Simulation summary

PBEsol gives Rh6FeIr in #164 (m/n superlattice, m = 2, n = 2) a density of states within about 0.4 eV of the Fermi level of 1.276 states/eV per atom, a spin polarisation near the Fermi level of 10.62 % and a largest spin moment on one atom of 3.010 μB.